Calculated properties

Compound, Symmetry, Case, Theory, Remark, A_iso(⁷⁵As) [MHz], ⁷⁵As anisotropic hyperfine constant b (A∥ = a + 2b) [MHz]
zinc-blende GaAs, F-43m, "vanadium (V, which isn't a vacancy) on Ga's site, charge -1, spin 3/2, about C3v symmetry, nucleus: As with 3 Ga at 2.42 Å and 1 V at 2.50 Å, 2.5 Å from the atom with the most spin", r2SCAN on HSE06 geometries, the isotropic part lacks core polarization; in a test radical the isotropic part was over 25% off the all-electron value, -25.6, -3.31
wurtzite gallium nitride, -, "beryllium-arsenic pair (Be_Ga–As_N), charge 0, spin 1/2, about Cs symmetry, nucleus: As with 1 Be at 2.28 Å and 3 Ga at 2.29 to 2.30 Å, part of the defect and with the most spin", r2SCAN on HSE06 geometries, the isotropic part lacks core polarization; in a test radical the isotropic part was over 25% off the all-electron value, 179, 183
rutile GeO2, P42/mnm, "As on Ge's site next to a vacancy of O, charge 0, spin 1/2, about Cs symmetry, nucleus: As with 5 O at 1.90 to 2.00 Å, part of the defect, 2.79 Å from the atom with the most spin", r2SCAN on HSE06 geometries, this charge is never the stable one; the isotropic part lacks core polarization; in a test radical the isotropic part was over 25% off the all-electron value, 2275, -8.39